Computed values

1. MgZnSe2 (magnesium zinc selenide) in Pna2_1, H_i center, optimal growth conditions for forming the defect: r2SCAN+rVV10 with HSE06 band edges formation energy at the VBM for charge state +1 0.50 eV, formation energy at the VBM for charge state 0 2.77 eV, formation energy at the VBM for charge state -1 3.90 eV